PET-OMat-S (machine-learned potential) gives TaNiSi(110) (space group F-43m, cubic) (film 4.0 angstroms in thickness) a surface energy of 1.88 J/m2. PET-MAD-S 1.6 (machine-learned potential) predicts that the Be_Au^0 defect in B20 AuBe (beryllium-rich, 32 atoms/cell) has a formation energy of 0.66 eV. RPBE gives rock-salt LaTe (space group Fm-3m) a density of states within about 0.2 eV of the Fermi level of 0.591 states/eV per atom and a mean Fermi velocity of 8.112 10⁵ m/s. DFT-PBEsol gives K2BiSbF12 (space group Cmmm, orthorhombic) an energy of mixing from KBiF6 and KSbF6 in the P42/mcm structure of 0.064 meV/atom. DFT (LDA) predicts that the Cd_Li defect (site 1 of 2) in Li4NaF5 (space group I4/mmm, tetragonal) (1 out of 20) (remark: doubtful: it includes the strain energy of another functional's geometry) has a substitution energy of 5.99 eV. DFT-r2SCAN predicts that tin(111) (space group Fm-3m, cubic) (film 11.2 angstroms in thickness) has a work function of 4.24 eV. Experimentally, Sn (A5, I41/amd) has a work function of 4.31 eV (photoelectric). rev-vdW-DF2 gives CrReO6 (space group P21/m) (remark: doubtful) a density of states within about 0.4 eV of the Fermi level of 0.268 states/eV per atom. DFT-r2SCAN gives the (111) surface of L12 Pt3Mn (space group Pm-3m) (4.5 Å film) a work function of 5.10 eV. DFT-PBEsol gives B1 yttrium antimonide(110) (film 6.5 angstroms in thickness) a calculated band gap of 0.00 eV. HSE06@PBE predicts that Ta2Mo2O11 (space group R-3m, rhombohedral) has a calculated smallest direct gap of 4.365 eV. DFT-PBEsol gives BaCaZr2O6(100) (space group Imm2, orthorhombic) (film 11.7 angstroms in thickness) a surface energy of 1.09 J/m2. DFT-PBE predicts that TiTaAlC(10-10) (space group P-3m1, trigonal) (film 8.0 angstroms in thickness) has a density of states within about 0.2 eV of the Fermi level of 0.596 states/eV per atom. revPBE gives the V_Ta^0 defect in TiTaNbN3 (space group Pmm2, orthorhombic) (supercell size: 24 atoms) a density of states within about 0.4 eV of the Fermi level of 0.338 states/eV per atom. DFT-PBE gives Pt2GeSi(110) (space group P4mm, tetragonal) (film 9.8 angstroms in thickness) a calculated band gap of 0.00 eV. DFT-PBEsol predicts that the Sn_Al defect in MgZnAl4O8 (space group I-4m2, tetragonal) (1 out of 8) has a lattice constant a of 5.836 Å, a lattice constant c of 8.232 Å, a mean distance from the doped site to its 6 nearest neighbours of 2.166 Å and a change in volume per atom of 5.411 %. DFT-PBEsol predicts that niobium arsenide(100) (space group I41md, tetragonal) (film 8.6 angstroms in thickness) has a mean distance to the nearest neighbour of 2.555 Å, a distance between the film's outermost nuclei of 6.953 Å and a shortest distance between two atoms of 2.441 Å. DFT-r2SCAN gives the Cl_Se defect in Zn2SSe (space group P-4m2, tetragonal) (+3% (001) epitaxial strain, dopant fraction 1/8) a calculated widest gap near the Fermi level of 1.795 eV and a calculated gap between filled and empty levels of 0.000 eV. DFT-PBEsol gives GaAl2P3 (space group P3m1) a lattice constant a of 3.861 Å, a lattice constant c of 9.456 Å, a density of 2.946 g/cm³, a mean distance to the nearest neighbour of 2.363 Å and a shortest distance between two atoms of 2.359 Å. DFT-PBE predicts that PdNiGe(001) (space group P4/nmm, tetragonal) (film 12.6 angstroms in thickness) has a work function of 4.35 eV. MACE-MPA-0 (machine-learned potential) predicts that the (11-20) surface of CoPd (space group P-6m2) (9.3 Å film) has a surface energy of 1.61 J/m2. DFT-PBEsol predicts that the F_C defect in carbon (space group Fd-3m, cubic) (1 out of 32) has a lattice constant a of 3.597 Å, a mean distance from the doped site to its 4 nearest neighbours of 1.863 Å and a change in volume per atom of 3.749 %. SevenNet-l3i5 (machine-learned potential) predicts that MgZnF4 (space group P-421m, tetragonal) has an elastic constant C44 of 41.34 GPa, a Poisson's ratio (Hill average) of 0.309, a longitudinal speed of sound in a polycrystal of 6.173 km/s, a transverse speed of sound in a polycrystal of 3.244 km/s and an elastic Debye temperature of 475.0 K. DFT-r2SCAN gives a 2D sheet of ZrMoSe2Te2 (space group Pm, monoclinic) (layer count 1) a density of states within about 0.2 eV of the Fermi level of 0.501 states/eV per atom. PW91 gives the (100) surface of TiNbSi2 (space group Immm) (7.1 Å film) (remark: doubtful: it includes the strain energy of another functional's geometry) a surface energy of 1.86 J/m2.